First-principles data

OsTeS in P213 by GGA-PBE -> D_calc 10.34 g cm⁻³, energy relative to competing phases 78 meV atom⁻¹, cohesive energy per atom 4.76 eV per atom
K2SeBr6 in Fm-3m by HSE -> computed bandgap energy 2.46 eV
ThTi2N4 in Pnma by r²SCAN -> formation enthalpy -1.71 eV per atom
TlZrGeTe in P4/nmm by r²SCAN -> B_0 57 GPa
strontium lutetium oxide (SrLu2O4) in Fd-3m by r²SCANh -> formation enthalpy -3.61 eV per atom
Rb2InGaH4 in Pmma, neutral H vacancy by r²SCAN -> formation energy of a vacancy of the most electronegative species 0.82 eV, vacancy-induced change in total magnetic moment 0.00 μB
Hg2KCsF6 in Fm-3m by r²SCAN -> atomic volume 18.9 A^3/atom
Ga2Os5TaHf2 in R-3m by r²SCAN -> net spin moment 0.00 μB per atom
RbCu2I3 in Cmcm by HSE -> computed lowest direct bandgap 3.50 eV
Hf3EuLaN5 in R3m by PBEsol, quasi-harmonic to first order -> PBEsol coefficient of linear thermal expansion (CLTE) at 300 K, averaged over the three axes 7.4 10⁻⁶/K, mean linear CTE (300–1000 K, PBEsol) 8.5 10⁻⁶/K, Grüneisen γ (PBEsol, 300 K) 1.72, PBEsol thermal pressure coefficient at 300 K 4.48 MPa/K
Hf2IrAl3 in P63/mmc by r²SCAN -> formation enthalpy -0.79 eV per atom
Bi25O24Cl27 in Cm by r²SCAN+rVV10 -> atomic volume 23.5 A^3/atom
CaSHBr in P6_3mc by r²SCAN+rVV10 -> computed lowest direct bandgap 4.68 eV
La2CdTe4 in Fd-3m by r²SCAN+rVV10 -> net spin moment 0.00 μB per atom
Al4Cs5F17 in P4/mmm by r²SCAN -> formation enthalpy -3.58 eV per atom
PdMnF6 in P2_1/c by r²SCAN+U -> formation enthalpy -2.13 eV per atom
EuSrP2O6 in P3m1 by r²SCAN -> computed lowest direct bandgap 1.46 eV
BiCaNa in Pnma by r²SCAN -> atomic volume 30.6 A^3/atom
monoclinic europium orthoniobate by r²SCAN -> atomic volume 12.8 A^3/atom
MgCu2S2 in P-3m1 by HSE06, on the structure from HSEsol, of the electrons alone, at long wavelengths -> index of refraction calculated with HSE06 2.589, HSE06 birefringence 0.033
Cs3Au3Sb2 in R-3m, gap: HSE06, wavelength: 589, thickness: 500 by r²SCAN+rVV10 with independent particles and HSE06's gap, where absorption reaches 1 per μm (remark: by direct transitions alone, 0.17 eV above the indirect gap) -> absorption onset (α = 1 μm⁻¹) 1.87 eV
ReMo2B2 in P4/mbm by GGA-PBE -> net spin moment 0.00 μB per atom
Sr2CrRuO6 in Cmc21, transition: Curie by r²SCAN linear response -> θ_CW (linear response) -1070 K, linear-response magnon bandwidth W 236 meV
Ru2TiSc in Fm-3m by r²SCAN -> B_0 191 GPa